Relaxed structures from a DFT study of a Ge vacancy near the interface of SiO2 on Si0.5Ge0.5(001) strained to Si

They can include metastable forms and reference structures, such as a clean host or a free molecule. Learned potentials proposed many of the starting structures, and made any amorphous part.

A periodic cell (Ge87H12O138Si178, charge -2), relaxed in HSE06:
415
Lattice="10.8886 10.8886 0 -10.8886 10.8886 0 0.5626 0.159 30.5215" pbc="T T T"
O -8.054 8.147 0.155
O 2.916 8.164 0.209
O -2.594 13.523 0.2
O -2.475 2.674 0.331
Si 7.553 7.602 0.541
Si -6.974 9.309 0.625
Si -6.335 14.789 0.603
Si 4.416 15.039 0.643
Si 1.675 17.95 0.602
Si 1.852 7.013 0.721
Si -1.652 20.107 0.719
Si -3.341 7.375 0.825
Si -1.671 9.125 0.836
Si 3.951 9.327 0.751
Si -9.464 12.211 0.781
Si 1.249 12.205 0.798
Si -3.696 12.422 0.786
Si 7.319 12.432 0.825
Si -1.4 3.786 0.902
Si -1.701 14.736 0.865
Si -3.028 16.524 1.804
Si 3.133 5.269 1.879
Si 2.791 16.27 1.879
Si -2.541 5.508 2.044
Ge -5.274 8.225 1.95
Ge 0.219 8.202 2.023
Ge 5.721 8.222 1.977
Si -8.079 10.836 2.049
Ge 0.082 19.048 1.99
Si -2.636 10.851 2.148
Si 2.751 10.908 2.063
Ge 5.717 13.679 2.072
Ge 0.179 2.683 2.247
Si 8.346 10.849 2.175
Ge -0.094 13.592 2.196
Ge -4.982 13.753 2.285
Ge 5.495 5.863 2.773
Ge -6.62 12.251 3.328
Ge -1.423 17.616 3.335
Ge 4.193 17.647 3.313
Si 1.701 4.109 3.428
Ge 4.193 12.295 3.387
Si 1.455 14.971 3.373
Si 1.462 20.383 3.433
Si -3.86 4.16 3.483
Ge -1.127 6.785 3.476
Si -4.013 9.543 3.498
Si 1.487 9.569 3.519
Si 6.919 9.571 3.518
Ge -1.221 1.315 3.61
Ge -1.547 12.377 3.653
Si 3.022 8.087 4.588
Si -2.575 8.188 4.805
Si -7.923 13.6 4.813
Si 2.827 13.67 4.789
Ge 0.029 16.279 4.785
Ge 5.553 16.322 4.833
Si 2.847 19.035 4.764
Si -2.617 19.06 4.837
Si -2.559 2.786 4.888
Ge 0.277 5.407 4.865
Ge -5.373 10.876 4.89
Ge 0.017 10.923 4.877
Ge 5.518 10.899 4.877
Si -3 13.95 4.936
Si -4.774 15.77 4.898
Ge 0.163 21.679 4.942
Si -1.176 4.091 6.245
Ge -3.909 6.812 6.227
Ge 1.669 6.886 6.17
Si -6.747 9.486 6.225
Si 4.098 9.479 6.156
Ge -9.31 12.25 6.234
Ge 1.509 12.257 6.218
Ge 6.954 12.284 6.248
Si -6.568 14.942 6.2
Si 4.162 14.982 6.22
Ge -3.931 17.603 6.213
Ge 1.481 17.665 6.172
Si -1.279 9.51 6.264
Ge -3.981 12.268 6.306
Si -1.323 14.958 6.258
Si -1.285 20.366 6.276
Si -2.561 5.407 7.615
Si 2.941 5.428 7.574
Ge -5.323 8.195 7.633
Ge 0.172 8.166 7.598
Ge 5.544 8.183 7.565
Si 2.842 10.842 7.602
Si 8.285 10.863 7.643
Ge 0.113 13.634 7.633
Ge 5.561 13.669 7.64
Si 2.823 16.307 7.621
Ge 0.132 19.047 7.645
Ge 0.172 2.731 7.654
Si -8.043 10.829 7.652
Si -2.603 10.859 7.655
Ge -5.345 13.616 7.741
Si -2.561 16.325 7.69
Si 1.593 4.085 8.995
Ge -1.227 6.791 9.013
Si -3.95 9.536 9.049
Si 1.509 9.525 9.021
Si 6.932 9.51 9.004
Ge 4.16 12.251 8.998
Si 1.517 14.956 9.033
Si 6.985 14.98 9.03
Ge 4.172 17.69 9.045
Si 1.504 20.395 9.044
Ge 4.21 6.809 9.052
Ge -6.74 12.217 9.077
Ge -1.267 12.243 9.069
Ge 9.633 12.241 9.057
Si -3.902 14.971 9.07
Ge -1.228 17.673 9.087
Ge 0.173 5.384 10.405
Si -2.594 8.165 10.391
Si 2.843 8.206 10.437
Si 8.279 8.182 10.406
Ge 5.549 10.879 10.408
Si 2.868 13.633 10.434
Ge 5.597 16.301 10.443
Si 2.861 2.75 10.46
Ge 0.139 10.838 10.457
Ge -5.332 10.872 10.47
Si -2.594 13.639 10.491
Si 8.293 13.644 10.46
Ge -5.281 16.306 10.468
Ge 0.16 16.268 10.47
Si 2.842 19.089 10.462
Ge 0.132 21.725 10.464
Si -1.22 4.078 11.841
Ge 1.54 6.772 11.838
Si -1.295 9.485 11.802
Si 9.586 9.492 11.813
Si 4.159 9.576 11.829
Ge 1.557 12.235 11.843
Si 4.213 14.959 11.842
Si 4.218 4.073 11.857
Ge -3.893 6.805 11.853
Si -6.731 9.564 11.86
Ge -9.345 12.238 11.854
Ge -3.976 12.28 11.894
Ge 6.907 12.277 11.855
Si -1.23 14.956 11.884
Ge -3.887 17.697 11.873
Ge 1.547 17.657 11.869
Ge 0.157 2.727 13.244
Ge 0.062 8.116 13.197
Ge -5.317 8.231 13.194
Ge 5.565 8.247 13.183
Si -2.66 10.792 13.183
Si 8.219 10.809 13.175
Ge 0.059 19.009 13.207
Si -2.545 5.41 13.262
Si 2.911 5.406 13.251
Si -8.031 10.887 13.322
Si 2.864 10.883 13.311
Ge 0.175 13.605 13.251
Si -2.547 16.301 13.289
Si 2.924 16.288 13.263
Ge -5.346 13.679 13.375
Ge 5.546 13.674 13.351
Si 1.458 9.442 14.543
Ge -1.276 12.13 14.506
Ge 9.598 12.145 14.504
Si 1.584 4.059 14.629
Ge 4.254 6.856 14.618
Si 6.9 9.537 14.65
Si 1.59 14.945 14.638
Ge 4.264 17.734 14.632
Si 1.453 20.337 14.553
Ge -1.259 6.78 14.745
Si -3.984 9.525 14.66
Si -3.876 15.029 14.73
Si 7.016 15.027 14.711
Ge -6.732 12.279 14.832
Ge 4.161 12.282 14.817
Ge -1.252 17.669 14.758
Si 0.05 10.712 15.862
Si 10.931 10.727 15.859
Si 2.793 8.17 15.969
Si -2.521 13.541 15.951
Si 8.357 13.548 15.955
Si 2.796 19.058 15.967
Ge 0.241 5.379 16.055
Ge -5.063 5.703 16.111
Ge 5.812 5.713 16.105
Si -2.645 8.224 16.08
Si 8.244 8.238 16.067
Ge 0.246 16.264 16.069
Si 2.997 2.992 16.215
Ge -5.274 10.871 16.173
Ge 5.614 10.879 16.167
Si 3.008 13.877 16.214
O 1.068 0.876 16.602
O 1.083 11.747 16.598
Si -0.823 3.618 17.217
Si -0.811 14.491 17.22
Si 4.224 4.601 17.341
Si 9.423 9.752 17.345
Si 4.231 15.485 17.343
Si 1.82 6.568 17.372
Si -6.907 9.587 17.368
Si 3.98 9.597 17.36
Si -1.462 9.741 17.353
Si -3.574 12.048 17.404
Si 7.306 12.053 17.41
Si 1.83 17.459 17.376
Si 0.784 2.016 17.715
O 2.275 2.666 17.709
Si 0.799 12.889 17.71
O 2.29 13.54 17.706
Ge -3.948 7.163 17.788
Ge 6.94 7.177 17.765
O 3.062 5.633 17.895
O -2.473 10.928 17.898
O 8.411 10.935 17.898
O 3.073 16.523 17.895
H -7.814 10.543 18.059
H 3.076 10.551 18.057
H -1.248 4.03 18.567
O -5.873 14.857 18.617
H -1.236 14.888 18.574
O 5.014 14.854 18.626
O 1.088 7.184 18.689
O -0.906 8.94 18.677
O -4.076 12.902 18.703
O 6.803 12.894 18.717
O 1.111 18.091 18.693
O -0.896 19.838 18.661
Si -5.556 8.531 18.905
Si 5.342 8.547 18.887
O 0.304 1.256 19.06
O 0.325 12.128 19.055
O -3.347 4.461 19.438
Si -0.255 7.66 19.434
Si -4.563 14.293 19.364
Si 6.314 14.283 19.382
O -3.342 15.367 19.409
O -1.284 17.299 19.448
Si -0.249 18.557 19.417
O -1.299 6.41 19.502
Si -2.865 16.916 19.637
Si -2.878 6.011 19.677
O -4.963 9.83 19.741
O 5.943 9.839 19.729
O 4.777 7.524 20.047
O -6.118 7.511 20.073
Si 0.043 1.256 20.645
Si 0.043 12.131 20.636
O 0.188 8.148 20.91
O -5.031 13.995 20.865
O 5.828 13.987 20.879
O 0.161 19.038 20.905
O -1.543 12.053 21.004
O 9.351 12.093 21.039
O 0.697 2.608 21.205
Si -5.234 10.39 21.237
Si 5.657 10.4 21.223
O -10.177 10.783 21.227
O 0.727 10.784 21.234
O 0.664 13.495 21.204
O -3.114 17.221 21.225
O -3.143 6.288 21.27
O -6.204 11.675 21.308
O 4.655 11.661 21.283
O -7.604 13.845 21.539
O 3.249 13.831 21.542
Si -6.306 7.661 21.677
Si 4.601 7.663 21.652
Si -6.14 13.232 21.744
Si 4.712 13.212 21.742
O -3.819 10.841 21.839
O 7.057 10.894 21.83
O 1.625 4.964 21.922
Si 0.087 9.439 21.872
O 1.601 15.849 21.925
Si 0.059 20.332 21.864
O 3.08 7.259 22.007
O 3.063 18.137 22.03
Si 1.814 3.347 22.092
O -5.953 9.196 22.071
O 4.965 9.193 22.06
O -1.49 9.701 22.142
O 9.371 9.718 22.125
Si -2.271 11.115 22.119
Si 8.606 11.142 22.131
Si 1.781 14.231 22.095
O -5.338 6.689 22.52
O 5.57 6.676 22.475
Si -3.854 6.09 22.717
Si -3.819 17.009 22.672
Si 2.368 6.071 22.837
Si 2.331 16.955 22.851
O -3.837 15.449 23.125
O -3.929 4.536 23.18
O 0.854 9.164 23.255
O -5.619 13.426 23.263
O 5.215 13.38 23.269
O 0.81 20.055 23.254
O 1.554 2.831 23.595
O 3.508 5.242 23.623
O -2.148 11.823 23.551
O 8.724 11.815 23.582
O 1.511 13.717 23.598
O 3.449 16.116 23.662
O -3.118 17.871 23.849
O 1.381 6.699 23.938
O -3.123 6.915 23.901
O 1.323 17.589 23.93
Si -4.622 14.401 24.091
Si 6.182 14.355 24.127
H 1.991 3.246 24.343
Si 0.719 8.081 24.443
H 1.907 14.153 24.354
Si 0.691 18.98 24.45
O -0.822 7.784 24.714
O -0.843 18.709 24.785
O -3.629 13.458 24.939
Si -2.761 12.096 25.011
Si 8.11 12.095 25.041
O 7.192 13.424 24.965
O -5.486 15.275 25.137
Si 3.98 5.132 25.154
Si -2.231 7.231 25.214
O 5.288 15.178 25.192
Si 3.907 16.001 25.197
Si -2.266 18.122 25.205
O -3.665 10.822 25.475
O 7.239 10.802 25.519
O 1.435 19.537 25.747
O 2.825 4.229 25.84
O 4.107 6.595 25.801
O 1.412 8.639 25.767
O 4.109 17.466 25.817
O 2.706 15.183 25.915
O -1.503 12.331 25.987
O 9.365 12.403 26.003
O -2.096 16.698 25.965
O -2.029 5.871 26.073
O 7.967 8.344 26.192
O -2.863 8.387 26.154
O -5.383 8.808 26.208
O 5.469 8.826 26.304
H -7.925 10.584 26.277
Si -3.951 9.547 26.445
H 2.886 10.578 26.431
Si 6.918 9.543 26.502
O 0.83 2.734 26.616
O 0.837 13.511 26.684
Si -6.282 7.653 26.919
Si -8.649 9.465 26.889
Si 4.576 7.629 26.958
Si 2.175 9.413 26.967
Si -0.66 2.299 27.115
Si 2.115 3.566 27.132
Si -0.677 13.1 27.135
Si 2.072 14.419 27.195
O -1.453 14.496 27.441
Si -1.846 16.073 27.442
O -1.441 3.669 27.492
O -7.579 8.405 27.53
Si -1.803 5.249 27.552
O 3.259 8.346 27.574
O -7.697 13.478 27.826
O 3.238 13.502 27.819
O -5.494 14.956 27.841
O 5.438 15.009 27.947
O 5.411 6.744 28.033
O -5.432 6.809 28.015
O -3.914 10.089 27.969
O 6.96 10.143 28.008
O 1.201 20.936 27.977
O 1.703 4.746 28.138
O 1.091 9.914 28.055
O -5.452 12.219 28.085
O -0.613 16.92 28.095
O -0.452 1.254 28.325
O -0.577 6.057 28.269
O -0.534 12.037 28.347
O 5.448 12.311 28.322
O 1.598 15.496 28.283
O -3.219 16.251 28.261
O -3.191 5.418 28.36
Si -6.2 13.611 28.432
Si 4.666 13.704 28.545
Si -4.801 16.248 28.565
Si 6.108 16.337 28.621
Si 11.186 10.886 29.027
Si -4.719 11.07 28.984
Si 0.692 5.505 29.143
Si 0.18 10.773 29.087
Si 6.223 11.102 29.091
Si 0.554 16.413 29.11
H 7.749 7.63 29.628
O 10.105 9.897 29.697
O -0.896 9.78 29.779
O -5.813 10.188 29.795
O 1.432 17.593 29.775
O 1.567 6.611 29.924
H -3.044 7.292 29.911
O 5.177 10.219 29.95
O -3.698 11.803 29.973
O 7.326 11.812 30.021
O -6.22 13.8 30.024
O 4.46 14.043 30.109
O 0.057 4.434 30.152
O -9.691 11.418 30.235
O -0.197 15.531 30.21
O -5.025 16.092 30.153
O 5.805 16.275 30.214
O 1.085 11.319 30.291
H 2.664 2.501 30.505
H 2.44 13.382 30.469
